Task: estimate the DFT (PBEsol) result for a niobium dopant on a tantalum site (Nb(Ta)) (site 2 of 4) in TiTa₂AlC₂ (P3m1) (25% Nb).
Answer: density of states within about 0.4 eV of the Fermi energy 0.335 states/eV per atom

Task: estimate the DFT (PBEsol) result for a neutral iridium monovacancy (V(Ir)) in IrMoO₅ (Amm2) (under +1.2% of biaxial strain in the (001) plane (on the ordered crystal's own axes), 28-atom cell).
Answer: density of states within about 0.4 eV of the Fermi energy 0.275 states/eV per atom

Task: estimate the DFT (r2SCAN) result for RuNiAgAl2 (I4mm).
Answer: density of states within about 0.4 eV of the Fermi energy 0.478 states/eV per atom

Task: estimate the DFT (r2SCAN) result for a neutral interstitial boron atom (Bᵢ) in tantalum mononitride (P6̄m2) (under -2.4% of biaxial strain in the (0001) plane, 36-atom cell).
Answer: density of states within about 0.4 eV of the Fermi energy 0.199 states/eV per atom

Q: What does DFT (PBEsol) give for In substituting for Sn (site 5 of 5) in SnGe (Imm2) (1 in 15) (remark: doubtful: it relaxed to a cell whose proportions differ from the given one's by over 8%)?
A: The density of states within about 0.4 eV of the Fermi energy is 0.128 states/eV per atom.

Q: What does DFT (PBE) give for a boron dopant on a nitrogen site (B(N)) (next to 3 Hf and 3 Zr) in Hf₂Zr₂TiN₅ (R3̄m) (20% B)?
A: The density of states within about 0.4 eV of the Fermi energy is 0.409 states/eV per atom.

Task: estimate the DFT (PBEsol) result for a neutral boron monovacancy (V(B)) (site 1 of 4) in Ti₃NbB₄ (Pm) (under -2.4% of biaxial strain in the (010) plane (on the ordered crystal's own axes), 32-atom cell).
Answer: density of states within about 0.4 eV of the Fermi energy 0.521 states/eV per atom

Task: estimate the DFT (PBE) result for LiNiO2 (I41/amd).
Answer: density of states within about 0.4 eV of the Fermi energy 0.377 states/eV per atom